Calculated properties

- boron nitride [P$\bar{6}$m2], 2D sheet, 2 monolayers: HSE06 (remark: doubtful) VBM depth below vacuum 6.61 eV